Computed values

## 3-hexyne adsorbed on amorphous SiO2 with 2.1 OSiMe3 and 2.1 OH per nm², coverage 0.69 per nm², reacted: C7H13 (with CH3 from the surface, on Si)
RPBE-D3//r²SCAN+rVV10 results
remark: not checked against measurements; one small patch, and a learned potential made the glass; the surface is metastable, as it has a lower form; other products may be lower
reactive adsorption energy from the gas (negative if exothermic): -1.47 eV

## SiH3(NMe2) adsorbed on bare Si(100), with buckled dimers (p(2×2)), coverage 0.85 per nm², reacted: split into SiH3 (on Si) and C2H6N (on Si), 1 Si-N bond opened
HSE06-D3//r²SCAN+rVV10 results
remark: the same calculation in r2SCAN+rVV10 missed its lab check; other products may be lower
reactive adsorption energy from the gas (negative if exothermic): -2.62 eV

## MeSO3H adsorbed on amorphous HfO2 with 6.7 OH per nm², coverage 0.84 per nm², reacted: split into CH3SO3 (on Hf) and H (on O), 1 O-H bond opened
RPBE-D3//r²SCAN+rVV10 results
remark: not checked against measurements; one small patch, and a learned potential made the glass; other products may be lower
reactive adsorption energy from the gas (negative if exothermic): -1.78 eV